First-principles data

At the DFT-HSE06 level, Ca4AsSe2Cl (I4/mmm, tetragonal) shows an E_f of -2.01 eV/atom.